non-crystalline In-Ga oxide of metal composition In:Ga = 1:5, 12 In atoms, defect-free, melt-quenched sample 6 | r2SCAN meta-GGA (remark: not checked against measurements; a learned potential made the glass) | mean In 1s core-level binding-energy shift in the initial-state approximation for the 5 sites bonded to 5 O, with respect to the mean of all In sites: 0.05 eV | mean In 1s core-level binding-energy shift in the initial-state approximation for the 7 sites bonded to 6 O, with respect to the mean of all In sites: -0.04 eV